[r2SCAN] MgPd6Zn in P4/mmm: C11 = 230 GPa, C12 = 97.4 GPa, C13 = 142 GPa, C33 = 184 GPa, C44 = 63.1 GPa, C66 = 15.0 GPa
[r2SCAN] ordered CaZn2In0.5Ga1.5 in P-4m2: calculated Eg = 0.00 eV
[r2SCAN+rVV10] Ra2NBr in R-3m: VB1–VB2 splitting = 0.29 eV
[r2SCAN+rVV10] AuSb2As2 in C2/m: N_5d(EF) of Au in states/(eV·Au atom) = 0.091, N_5s(EF) of Sb in states/(eV·Sb atom) = 0.050, N_5p(EF) of Sb in states/(eV·Sb atom) = 0.27, N_4s(EF) of As in states/(eV·As atom) = 0.029, N_4p(EF) of As in states/(eV·As atom) = 0.31